DFT results

With PBE0, we obtain for Ag₂MgSnCl₆ (space group R3) an elastic constant C33 of 44.17 GPa, an elastic constant C44 of 9.85 GPa, a Poisson's ratio (Hill average) of 0.388, a longitudinal speed of sound in a polycrystal of 3.628 km/s, a transverse speed of sound in a polycrystal of 1.550 km/s and an elastic Debye temperature of 178.2 K.